## amorphous HfO2 with 6.7 OH per nm², dimethylbis(methylcyclopentadienyl)hafnium adsorbed on a full inhibitor layer of acetylacetone (enol) (bound by Hacac + OH* → C5H7O2* + H2O; 3.3 per nm²), 1.19 nm² cell
r2SCAN+rVV10 results
remark: one patch of a glass that a learned potential made
minimum interatomic distance between C of the adsorbed molecule and H of the inhibitor layer: 2.68 Å
vertical position of the precursor's Hf atom relative to the topmost non-hydrogen atom of the unperturbed layer, positive above: 2.8 Å
net molecular charge in the adsorbed state (Bader partitioning): 0.00 e

## OH-terminated amorphous SiO₂ (4.1 OH nm⁻²), reaction O-H* + Mn(iPr-amd)2 → O-Mn(iPr-amd)* + HiPr-amd (Mn(iPr-amd)2 = bis(N,N'-diisopropylacetamidinato)manganese), 1.45 nm² cell, gas at 10 Pa
transition-state theory on r2SCAN+rVV10 results
remark: this method missed its lab check on sticking probabilities; an upper limit; no saddle was found; one patch of a glass that a learned potential made; the slab has a lower form
log10 of the reaction probability per impingement at T = 250 °C: 0.0

## clean (100) surface of TiN, reaction [CHO2]* + Mo(CO)6 → [CHO2]Mo(CO)5* + CO at a full inhibitor layer of HCOOH (bound by HCOOH → CHO2* + ½ H2; 5.6 per nm²), 1.78 nm² cell
rev-vdW-DF2//r2SCAN+rVV10 results
remark: not checked against measurements; from a constrained structure, not a true saddle
ΔE‡ relative to the separated reactants: 1.65 eV

## amorphous Si3N4 with 4.3 NH2 and 4.3 NH per nm², reaction Ir(MeCp)(chd) → Ir(MeCp)* + chd (Ir(MeCp)(chd) = (1,3-cyclohexadiene)(methylcyclopentadienyl)iridium), 1.16 nm² cell
HSE06-D3(BJ)//r2SCAN+rVV10 results
remark: not checked against measurements; its edge-sharing tetrahedra may be unusually reactive; one patch of a glass that a learned potential made; the slab has a lower form
ΔE_r for forming the adsorbed products from the non-interacting reactants: 1.56 eV
ΔE_rxn (separated reactants → separated products): 2.05 eV
ΔE_des (gaseous product): 0.49 eV

## amorphous Al2O3 with 7.2 F per nm², reaction Hf(OtBu)4 → Hf(OtBu)3* + OtBu* (Hf(OtBu)4 = tetrakis(tert-butoxo)hafnium), 2.22 nm² cell, gas at 10 Pa
transition-state theory on r2SCAN+rVV10 results
remark: this method missed its lab check on sticking probabilities; a higher saddle may lie on the way; an unconfirmed saddle; includes a rearrangement of the surface; one patch of a glass that a learned potential made; the slab has a lower form; with estimated vibrations
log10 of the net rate per site in s⁻¹ at 150 °C, ignoring competing reactions: 4.1
log10 of the net rate per site in s⁻¹ at 250 °C, ignoring competing reactions: 4.0
log10 of the net rate per site in s⁻¹ at 350 °C, ignoring competing reactions: 4.0
log10 of the net rate per site in s⁻¹ at 450 °C, ignoring competing reactions: 4.0

## bare (110) face of tungsten, reaction MoO2(acac)2 → MoO(acac)2* + O* (MoO2(acac)2 = bis(acetylacetonato)dioxomolybdenum) at a full inhibitor layer of acetic acid (bound by AcOH → C2H3O2* + ½ H2; 7.4 per nm²), less one molecule per cell,, 1.48 nm² cell, gas at 10 Pa
transition-state theory on r2SCAN+rVV10 results
remark: not checked against measurements; from a constrained structure, not a true saddle; its electronic state is in doubt; the inhibitors move aside, over an unknown barrier; with estimated vibrations
Arrhenius E_a of the reaction from the adsorbed state at 250 °C: 1.09 eV
log10 of the prefactor of the reaction from the adsorbed state in s⁻¹ at 250 °C: 9.1
log10 of the rate constant from the adsorbed state in s⁻¹ at 250 °C: -1.4
decadic logarithm of the reverse reaction rate constant, k in s⁻¹, at 250 °C: -2.1
log10(r_fwd / s⁻¹) per site at 250 °C, reverse reaction neglected: -9.4

## bare (0001) face of ruthenium, reaction Ru(tmm)(CO)3 → Ru(tmm)(CO)2* + CO* (Ru(tmm)(CO)3 = tricarbonyl(trimethylenemethane)ruthenium) at a full inhibitor layer of 1,3-diisopropylimidazol-2-ylidene (bound by IiPr → C9H15N2* + ½ H2; 1.9 per nm²), less one molecule per cell,, 1.57 nm² cell
optB88-vdW//r2SCAN+rVV10 results
remark: not checked against measurements
ΔE_r for forming the adsorbed products from the non-interacting reactants: -3.48 eV

## w-CoO(0001) with a bridging OH density of 5.7 × 10¹⁴ cm⁻² (Co native oxide model), reaction Ru(tmm)(CO)3 → Ru(tmm)(CO)2* + CO (Ru(tmm)(CO)3 = tricarbonyl(trimethylenemethane)ruthenium) at a full inhibitor layer of aniline (bound by aniline + OH* → C6H6N* + H2O; 3.6 per nm²), less one molecule per cell,, 1.40 nm² cell
r2SCAN+rVV10 results
remark: not checked against measurements; other bonds change too
ΔE_r for forming the adsorbed products from the non-interacting reactants: 0.55 eV
ΔE_rxn (separated reactants → separated products): 0.67 eV

## bare (111) face of copper, reaction Ru(EtCp)(NC4H4) → C11H12NRu* + H* (by C-H scission; Ru(EtCp)(NC4H4) = (ethylcyclopentadienyl)(pyrrolyl)ruthenium) at a full inhibitor layer of butanethiol (bound by BuSH → C4H9S* + ½ H2; 6.1 per nm²), less one molecule per cell,, 1.48 nm² cell
rev-vdW-DF2//r2SCAN+rVV10 results
remark: not checked against measurements
ΔE‡ relative to the separated reactants: 2.67 eV
E_TS − E_IS, with the adsorbed state as initial state (IS): 3.20 eV
ΔE‡ shift of the TS level by the inhibitor (inhibited − uninhibited, best site on each): 2.15 eV
ΔE_r for forming the adsorbed products from the non-interacting reactants: 2.13 eV

## model Ru native oxide: disordered RuO₂ overlayer on Ru(0001), 3.8 OH per nm², tetrakis(dimethylamido)hafnium adsorbed on a full inhibitor layer of pyridine (bound by pyridine → pyridine*; 1.9 per nm²), 1.57 nm² cell
rev-vdW-DF2//r2SCAN+rVV10 results
remark: not checked against measurements; its electronic state is in doubt; one patch of a glass that a learned potential made; the reference layer relaxed to a lower form
energy of molecular adsorption, with negative values meaning bound: -1.24 eV

## H/Si(100)-(2×1) at one H per dimer atom, reaction Si-H* + Hf(OiPr)4 → Si-OiPr* + HfH(OiPr)3 (Hf(OiPr)4 = tetraisopropoxohafnium), 2.36 nm² cell, gas at 10 Pa
transition-state theory on rev-vdW-DF2//r2SCAN+rVV10 results
remark: not checked against measurements
activation energy from the local Arrhenius slope for gaseous product desorption at 250 °C: 0.89 eV
log10 of the rate coefficient for desorption of the gaseous product in s⁻¹ at 250 °C: 11.1

## W-terminated WC(0001), bare, reaction MoF6 → MoF4* + F* + F* (in which further bonds part too), 0.88 nm² cell, gas at 10 Pa
transition-state theory on rev-vdW-DF2//r2SCAN+rVV10 results
remark: this method missed its lab check on sticking probabilities; a higher saddle may lie on the way; an upper limit; no saddle was found; other bonds change too
log10 of the reaction probability per impingement at T = 250 °C: 0.0

## bare W(110) versus hydroxylated rutile SnO2(110), with 4.7 terminal OH and 4.7 bridging OH per nm², initial uptake of tetrakis(dimethylamido)hafnium with no inhibitor, precursor at 10 Pa
transition-state theory on r2SCAN+rVV10 (no better than guessing on published processes) results
remark: this method missed its lab check on sticking probabilities; first steps on ideal surfaces, not a film's selectivity; this approach missed its lab check on selectivity; uptake on SnO2 may be too high; uptake on W(110) may be too high
log10 uptake rate on W(110) minus log10 uptake rate on SnO₂ at 150 °C: 0.0
log10 uptake rate on W(110) minus log10 uptake rate on SnO₂ at 250 °C: 0.0
log10 uptake rate on W(110) minus log10 uptake rate on SnO₂ at 350 °C: 0.0

## bare (110) face of molybdenum, reaction [C4H9S]* + Si(NCO)4 → NCO* + [C4H9S]Si(NCO)3 at a full inhibitor layer of butanethiol (bound by BuSH → C4H9S* + ½ H2; 5.9 per nm²), less one molecule per cell,, 1.54 nm² cell, gas at 10 Pa
transition-state theory on rev-vdW-DF2//r2SCAN+rVV10 results
remark: not checked against measurements; from a constrained structure, not a true saddle; the top may be a constrained point on the way into the layer; with estimated vibrations
log10 of the rate constant from the adsorbed state in s⁻¹ at 250 °C: -5.9